First-principles data

Q: What does r2SCAN+D4 give for GaGe2Si15Te2 (Cmc21)?
A: The interlayer slip barrier per unit area is 0.85 meV Å⁻².

Q: What does GW (G₀W₀@r2SCAN) give for TiSi2O6 (C2/c) (start: r²SCAN)?
A: The calculated band gap is 6.35 eV.